Formula  System  Functional  Remark  Minimum F-Al distance between adsorbate F and surface Al [angstrom]  Minimum Si-O distance between adsorbate Si and surface O [angstrom]  Maximum change in Si–F bond length upon adsorption [angstrom]
adsorbed SiF$_2$ on a bare α-Al$_2$O$_3$ (0001) surface  0.73 intact molecules per nm²  r²SCAN+rVV10  partly dissociated, with a bond stretched by over 18%; at best metastable, as a reacted form is lower in r2SCAN+rVV10  1.81  1.77  0.291